Calculated properties

Formula	Method	Remark	log10 of the rate constant for desorption in s⁻¹ at 200 °C	log10 of the rate constant for desorption in s⁻¹ at 300 °C	log10 of the rate constant for desorption in s⁻¹ at 400 °C
CH2CNH adsorbed on Al/Ru-terminated RuAl(110)	detailed balance with unit sticking on rev-vdW-DF2	this method missed its lab check on binding energies	-8.6	-3.9	-0.7
PH3 on Al/Cu-terminated η2-CuAl(001) (axis setting b < c < a)	detailed balance with unit sticking on optB88-vdW//rev-vdW-DF2	the same calculation in rev-vdW-DF2 missed its lab check on binding energies	8.4	9.5	10.2